{"compound": "RbSnIO6", "space_group": "No. 182", "method": "r2SCAN", "dimensionless Fröhlich coupling strength for electrons": 2.81, "electron-polaron binding energy Eb [meV]": 136, "electron polaron effective mass [mₑ]": 1.1, "mean longitudinal optical phonon energy [meV]": 47}
{"compound": "CuNiP2O7", "space_group": "No. 5", "method": "r2SCAN+U", "remark": "without LO-TO splitting", "highest-frequency Γ mode without LO–TO splitting [cm-1]": 1169}
{"compound": "TaW7", "space_group": "No. 229", "method": "r2SCAN", "rms vibrational amplitude of tantalum along a single axis at T = 298 K [Å]": 0.045, "rms vibrational amplitude of tungsten along a single axis at T = 298 K [Å]": 0.046}
{"compound": "GaTaO4", "space_group": "No. 109", "method": "r2SCAN", "highest electromechanical coupling k² in the thickness-shear mode [%]": 0.4, "max. e31,f (clamped film) [C/m²]": 0.22, "maximum piezoelectric energy-harvesting figure of merit (FOM) [GPa]": 0.15}
{"compound": "Li3PS4", "space_group": "Pmn21", "system": "electrons", "method": "r2SCAN with spin–orbit coupling", "900 K Seebeck coefficient when doped to 1e+18 carriers per cubic centimeter [uV/K]": -728, "900 K Seebeck coefficient when doped to 1e+19 carriers per cubic centimeter [uV/K]": -530, "900 K Seebeck coefficient when doped to 1e+20 carriers per cubic centimeter [uV/K]": -333, "900 K Seebeck coefficient when doped to 1e+21 carriers per cubic centimeter [uV/K]": -141}
{"compound": "HoCuS2", "space_group": "No. 62", "system": "T = 300 K", "method": "r2SCAN", "grain-interior phonon thermal conductivity parallel to a at 100 nm grain size [W/(m·K)]": 1.2, "lattice contribution to the thermal conductivity along b within one grain of size 100 nm [W/(m·K)]": 2.0, "lattice thermal conductivity along the c axis within a single 100 nm grain [W/(m·K)]": 1.2}
{"compound": "LuWO4Cl", "space_group": "No. 2", "system": "n-type carriers", "method": "r2SCAN with spin–orbit coupling", "600 K Seebeck coefficient when doped to 1e+18 carriers per cubic centimeter [uV/K]": -669, "600 K Seebeck coefficient when doped to 1e+19 carriers per cubic centimeter [uV/K]": -471, "600 K Seebeck coefficient when doped to 1e+20 carriers per cubic centimeter [uV/K]": -278, "600 K Seebeck coefficient when doped to 1e+21 carriers per cubic centimeter [uV/K]": -117}
{"compound": "CaCrF5", "space_group": "No. 14", "method": "r2SCAN+U and HSE06", "static k value": 5.8}